First-principles data

r2SCAN+rVV10 run on monolayer MoS2, after adsorbing 8.6 F per nm², 1.40 nm² cell (remark: a rebuilt layer, which a real surface needn't reach) finished: average pre-modification S–Mo bond distance over the unbroken backbonds of lifted surface S coordinated to 1 added F = 2.403 angstrom, average length of the remaining back bonds to Mo on the modified surface, for lifted surface S binding 1 added F = 2.328 angstrom